Calculated properties

Q: What does HSE06 give for CaSF in No. 12?
A: The θD^el is 318.5 K.

Q: What does PBEsol give for Sc2SbSe in No. 166 (on the lattice of Sc2SbTe)?
A: The θD^el is 298.5 K.